{"formula": "Cr3NbHf2N6", "sg": "P3m1", "case": "at 7.5 GPa", "xc": "PBEsol+DMFT", "largest lasting moment of a d shell in the paramagnet [μB]": 2.367, "largest instantaneous moment of a d shell [μB]": 2.725}